Calculations on In₂SbSe (P4/mmm) with HISS (remark: doubtful) yield a mean Fermi velocity ⟨vF⟩ of 10.41 10⁵ m/s.
With PBEsol, we obtain for calcite CaCO₃ (R-3c) (biaxial ε∥ = +0.75%, (10-10) plane) a lowest Γ-point phonon frequency excluding acoustic modes (imaginary reported as negative) of 103.0 1/cm, an average κL at 300 K of 3.101 W/(m K), a phonon thermal conductivity κph in the plane normal to c at 300 K of 3.105 W/(m K), a κL,c(300 K) of 3.094 W/(m K) and a mean phonon thermal conductivity κph at 300 K, excluding phonon-isotope scattering of 3.113 W/(m K). As measured, unstrained CaCO3 (R-3c) has a thermal conductivity of 4.64 W/(m K) (in the basal plane, 273 K) and a thermal conductivity of 5.52 W/(m K) (along c, 273 K). As measured, unstrained CaCO3 (calcite, R-3c) has a thermal conductivity of 3.6 W/(m K) (average value).